With r2SCAN+D3(BJ), we obtain for PoSe2 (space group C2/m) a mean distance between the polonium site and the 2 closest atoms of 2.907 Å.